At the hybrid DFT (HSE06) level, BeTe2Zn (space group #122) (remark: doubtful: it includes the strain energy of another functional's geometry) shows an E − E(P-4m2) of -14.49 meV atom⁻¹.
According to B3LYP, aluminium monoxycarbide (space group #166) (remark: doubtful: it includes the strain energy of another functional's geometry) has an E − E(P-4m2) of 48.43 meV atom⁻¹.
At the BLYP level, AlGaN2 (space group #156) (remark: doubtful: it includes the strain energy of another functional's geometry) shows an E − E(P-4m2) of -2.98 meV atom⁻¹.
At the hybrid DFT (HSE06) level, Cd2SSe (space group I-42d) (remark: doubtful: it includes the strain energy of another functional's geometry) shows an E − E(P-4m2) of -2.46 meV atom⁻¹.
According to sX-LDA, chalcopyrite AlGaP2 (remark: doubtful: it includes the strain energy of another functional's geometry) has an E − E(P-4m2) of -1.11 meV atom⁻¹.
According to DFT-PBEsol, HfZrO4 (space group Cmmm) has an E − E(P-4m2) of 30.16 meV atom⁻¹.
At the WC level, CdMgS2 (space group #160) (remark: doubtful: it includes the strain energy of another functional's geometry) shows an E − E(P-4m2) of 1.52 meV atom⁻¹.
According to PET-MAD-S 1.6 (machine-learned potential), chalcopyrite AlAs2Ga (space group #122) has an E − E(P-4m2) of 1.88 meV atom⁻¹.
At the hybrid DFT (HSE06) level, chalcopyrite AgAlSe2 (space group I-42d) (remark: doubtful: it includes the strain energy of another functional's geometry) shows an E − E(P-4m2) of -36.31 meV atom⁻¹.